First-principles data

monoclinic ordered In0.25Ga0.75P (space group Cm, #8) by PBEsol → min. P–1NN distance 2.329 Å, distance from phosphorus to the furthest atom in its first coordination sphere 2.530 Å
MgTi2P2O10 (space group P21/c) by PBEsol → min. P–1NN distance 1.534 Å, distance from phosphorus to the furthest atom in its first coordination sphere 1.547 Å
monoclinic CdP4 (space group P21/c, #14) by PBEsol → min. P–1NN distance 2.186 Å, distance from phosphorus to the furthest atom in its first coordination sphere 2.268 Å
In2Ga2PAs3 (space group Pm) by PBEsol → min. P–1NN distance 2.372 Å, distance from phosphorus to the furthest atom in its first coordination sphere 2.561 Å
monoclinic ordered NbAs0.5P0.5 (space group Pc, #7) by PBEsol → min. P–1NN distance 2.536 Å, distance from phosphorus to the furthest atom in its first coordination sphere 2.584 Å
Al4P3As (space group Cm) by PBE → min. P–1NN distance 2.375 Å, distance from phosphorus to the furthest atom in its first coordination sphere 2.402 Å
cristobalite-type BPO4 (space group I-4), +0.5% uniaxial strain along [100] by r²SCAN (remark: doubtful) → min. P–1NN distance 1.527 Å, distance from phosphorus to the furthest atom in its first coordination sphere 1.527 Å
monoclinic AlIn5PSb5 (space group Cm, #8) by LDA → min. P–1NN distance 2.552 Å, distance from phosphorus to the furthest atom in its first coordination sphere 2.621 Å
monoclinic LaAsP2 (space group C2/m, #12) by PBEsol → min. P–1NN distance 2.273 Å, distance from phosphorus to the furthest atom in its first coordination sphere 2.423 Å
monoclinic Al3In3P4As2 (space group Cm, #8) by PBEsol → min. P–1NN distance 2.359 Å, distance from phosphorus to the furthest atom in its first coordination sphere 2.570 Å
monoclinic Ga6N5P (space group Cm, #8) by PBEsol → min. P–1NN distance 2.219 Å, distance from phosphorus to the furthest atom in its first coordination sphere 2.262 Å
monoclinic Al2GaPAs2 (space group Cm, #8) by PBEsol → min. P–1NN distance 2.365 Å, distance from phosphorus to the furthest atom in its first coordination sphere 2.385 Å
monoclinic BiP6 (space group C2/m, #12) by PBEsol → min. P–1NN distance 2.243 Å, distance from phosphorus to the furthest atom in its first coordination sphere 2.881 Å
monoclinic Al12Sb3PAs8 (space group Cm, #8) by PBE → min. P–1NN distance 2.406 Å, distance from phosphorus to the furthest atom in its first coordination sphere 2.449 Å
monoclinic Mo4WAs4P (space group Cm, #8) by PBEsol → min. P–1NN distance 2.451 Å, distance from phosphorus to the furthest atom in its first coordination sphere 2.467 Å
monoclinic ordered GaP0.5As0.5 (space group Cm, #8) by r²SCAN → min. P–1NN distance 2.356 Å, distance from phosphorus to the furthest atom in its first coordination sphere 2.383 Å